Calculated properties

Within r2SCAN, intermetallic LaYIr$_2$Ga$_2$ in P$\bar{3}$m1, no. 164 is found to have a G-modulus of 24.3 GPa, a Young's modulus E of 67.9 GPa, a transverse contraction ratio of 0.40, a crystallographic density D$_x$ of 9.94 g cm⁻³, a bulk modulus B of 101 GPa and an elastic anisotropy (universal index) of 1.1.